formula; space group; system; method; remark; surface formation energy [J/m2]
Nb4V2Mo3(11-20) surface; P-3m1; 4.5 Å film; DFT-r2SCAN; -; 2.62
InSb2Se(010) surface; P-1; 13.9 Å film; DFT-PBEsol; -; 0.06
MgBiS2Br(100) surface; C2/m; 12.6 Å film; HISS; doubtful: it includes the strain energy of another functional's geometry; 0.35
ScRu2CoGa4; R-3m; (11-20) surface, 10.6 Å film; DFT-PBEsol; -; 1.61
Nb4V2C3(10-10) surface; P31m; 13.7 Å film; HISS; doubtful: it includes the strain energy of another functional's geometry; 3.41
GdNiAl; P-62m; (10-10) surface, 11.8 Å film; HISS; doubtful: it includes the strain energy of another functional's geometry; 1.49
CaYO2Cl(010) surface; C2/m; 5.9 Å film; DFT-HSE06; -; 0.78
Sc4PS4; I4/m; (110) surface, 11.5 Å film; MACE-MPA-0 (machine-learned potential); -; 0.92
PtAgCu2(11-20) surface; R-3m; 6.8 Å film; DFT-PBEsol; -; 1.75
BaCuAlSi2(100) surface; I-4m2; 6.5 Å film; PET-MAD-S 1.6 (machine-learned potential); -; 0.93
YbAu3; Pmmn; (100) surface, 9.9 Å film; DFT-r2SCAN; -; 0.88
ScCo2; P63/mmc; (10-10) surface, 8.2 Å film; r2SCAN+rVV10; doubtful: it includes the strain energy of another functional's geometry; 2.14